1. NbGe, film with its surfaces parallel to the (001) planes, roughly 10 Å in thickness, outermost Nb sites occupied by Ti: DFT (PBEsol) workfunction 4.03 eV
2. (110) orthorhombic Pd3Ti2 surface in Cmcm, No. 63, film thickness 8.9 Å: DFT (PBEsol) workfunction 3.98 eV
3. (100) tetragonal AgAuMg2Ba surface in I4mm, No. 107, film thickness 8.9 Å: HSEsol workfunction 3.28 eV
4. W3Nb4, film with its surfaces parallel to the (0001) planes, slab thickness ca. 13 Å, Miller indices {111} referred to the underlying cubic lattice: mBEEF workfunction 4.18 eV
5. MgY2 in Cmcm, (001) surface, 5.4 Å film: r2SCAN meta-GGA workfunction 3.27 eV
6. (100) orthorhombic Y2Ge5 surface in Pmmn, No. 59, film thickness 7.8 Å: DFT (PBEsol) workfunction 3.63 eV
7. Sn2Ge2S3Se5, Al dopant on a Ge site (next to 2 S and 4 Se) in a sheet, substituted fraction x = 1/4: HSE06 hybrid DFT (remark: doubtful) workfunction 6.67 eV
8. CoPt, (001) film, about 7 Å thick, with Rh for the outermost Pt: optPBE-vdW workfunction 5.20 eV